First-principles data

Formula  Symmetry  Case  Functional  Remark  Electron affinity [eV]
Rb2NiF6  Fm-3m  (110) surface, 11.9 Å film  DFT (PBE)  -  6.2
GeSi₂N₄(010) surface  P2₁/m  6.0 Å film  HSE06@PBE  -  4.2
InSbSe₃  R3m  2D slab, 1 layer  r2SCAN+D3(BJ)  doubtful  5.0
In₅As₃Sb₂(11-20) surface  R3m  8.9 Å film  PBE+D3(BJ)  -  3.9